Simulation summary

| Compound | Symmetry | Case | Theory | Remark | Axial ⁴⁷Ti hyperfine coupling b (A∥ = a + 2b) [MHz] |
|---|---|---|---|---|---|
| polar orthorhombic HfO2 | No. 29 | Ti_Hf-H_i pair, charge -2, spin 1/2, about C1 symmetry, nucleus: Ti with 7 O at 2.08 to 2.47 Å, part of the defect and with the most spin | r2SCAN on HSE06 geometries | transition-metal guests' couplings missed their lab check; the electron may be partly the host's own; the orbital term is left out, and may be large; in a test radical the isotropic part was over 25% off the all-electron value | 15.8 |